First-principles data

When the reaction Co(CH3N(CH2)CH2CH2N(CH3)CH3)* → Co* + CH3N(CH2)CH2CH2N(CH3)CH3* on Al/Co-terminated CoAl(110) precovered with 2.2 I per nm² (supercell area of 0.91 nm²) is calculated with r2SCAN+rVV10//rev-vdW-DF2 (remark: the same calculation in rev-vdW-DF2 missed its lab check on clean surfaces' barriers; the energy of spin polarization is rev-vdW-DF2's; the barrier may be too high, as the path starts above the reactants' lowest state; only an estimate, as no saddle converged; the slab's lower magnetic state isn't used), the activation barrier from the adsorbed reactant is 1.81 eV and the reverse activation barrier from the separately adsorbed products is 1.08 eV.

When N substituting for O paired with Al substituting for Hf (NO–AlHf) in HfO<sub>2</sub> in Pca2<sub>1</sub> (charge +3, at a 3-fold site of O, C1 symmetry, local vibrational mode: the highest of 2) is calculated with r²SCAN, the share of the mode's kinetic energy (on the defect's N) is 0.58, the share of the mode's kinetic energy (on an O 1.34 Å from the defect's N) is 0.27 and the share of the mode's kinetic energy (on an O 1.36 Å from the defect's N) is 0.13.